When Cs₂Se₂Cl (space group #12) is calculated with r2SCAN+rVV10, the wavelength (dip in reflectance) is 570 nm and the reflectance (dip in reflectance) is 10 %. We ran r²SCAN on Pd6Sn2S (space group P-62m) and found that its colour CIELAB (L*) is 79, its colour CIELAB (a*) is -1, its colour CIELAB (b*) is 5 and its colour CIELAB (C*) is 5. When NiReF₆ (space group #148) is calculated with r2SCAN+U, the quadrupole coupling size (Re) is 105 MHz, the highest NQR line (Re) is 31.5 MHz, the field gradient Vzz (F) is 13.2 ×10²¹ V/m² and the field gradient's asymmetry (F) is 0.29. When Ce2HfNbN5 (space group Cmc21) is calculated with r²SCAN, the states at the Fermi level is 0.18 per eV per atom.